Simulation summary

r2SCAN meta-GGA run on Bi3In5S12 (C2/m) finished: highest polar longitudinal frequency = 339 cm-1